Compound; Case; Theory; Sc–Br distance (bond broken in the reaction) [Å]; Mayer bond order (MBO) of the Sc–Br bond cleaved during the reaction; H–Cl distance (bond broken in the reaction) [Å]; Mayer bond order (MBO) of the H–Cl bond cleaved during the reaction; Sc-Cl internuclear distance for the bond formed in going from reactants to products [Å]; Mayer bond order of the Sc–Cl bond formed in the reaction
reactant adduct in the vapor-phase protolysis step ScBr2Cl + HCl → ScBrCl2 + HBr; in the singlet electronic state; ωB97X-D3(BJ); 2.45; 1.00; 1.30; 0.91; 2.64; 0.39